First-principles data

crystal  case  theory  average length of the stretching bonds [Å]
α-cristobalite SiO2(101) with 4.9 single silanols per nm²  band of the O-H stretch of hydrogen-bonded OH bonded to Si (2 modes per cell) at the reacting site before the step O-Hf(C5H5)(OH)2* + H2O → O-Hf(OH)3* + CpH (earlier: HfCp(NMe2)3 binds at O-H and loses NMe2 as HNMe2, then H2O replaces the grafted group's NMe2 with OH, releasing HNMe2 (twice)), 1.6 nm² cell  PBEsol  1.004